Simulation summary

GGA-PBEsol predicts that ZnMnTe2 in P-4m2 has a volume per atom of 28.4 A^3/atom.